Calculated properties

Within r2SCAN, lanthanum dititanate (Cmc2_1) is found to have a percent change of axes for 1 percent of volume (a) of 0.03, a percent change of axes for 1 percent of volume (b) of 0.45 and a percent change of axes for 1 percent of volume (c) of 0.51.